- Li$_3$AlGe (space group R3m, no. 160), wavelength: 200, thickness: 10: r²SCAN, for the best-conducting or the mean polarisation energy of the lowest plasmon for the best-conducting or the mean polarisation 13.66 eV